amorphous In-Ga-Zn oxide (In:Ga:Zn = 2:1:3), Zn atom (bonded to 4 O; 3.28 Å from the defect) at an O vacancy holding one H (charge +1; as H on metal; the missing O was bonded to 3 In and 1 Zn; nearest metals In at 2.0 Å, Zn at 2.3 Å, In at 2.4 Å, In at 2.5 Å and Zn at 2.8 Å) by r2SCAN (remark: not checked against measurements; a learned potential made the glass; without the cell's charged background, about 0.2 eV higher per unit of positive charge; with the core hole its sign may differ) → initial-state Zn 1s binding energy relative to the average for zinc in the defect-free film 0.11 eV, ΔEB(Zn 1s, initial state) with respect to the same site in the defect-free cell 0.24 eV
amorphous ternary oxide containing indium and zinc in a mole ratio of 1 to 2, Zn atom (neighbours O at 1.92, 1.97, 2.20 and 2.48 Å; H at 1.66 Å; nearest metal Zn at 2.75 Å; 1.66 Å from the defect) at an O vacancy holding one H (charge +1; as H on metal; the missing O was bonded to 5 Zn; nearest metals Zn at 1.9 Å, Zn at 2.0 Å, Zn at 2.1 Å, Zn at 2.4 Å and Zn at 2.5 Å) by r2SCAN (remark: not checked against measurements; a learned potential made the glass; without the cell's charged background, about 0.2 eV higher per unit of positive charge; with the core hole its sign may differ) → initial-state Zn 1s binding energy relative to the average for zinc in the defect-free film 0.56 eV, ΔEB(Zn 1s, initial state) with respect to the same site in the defect-free cell -0.20 eV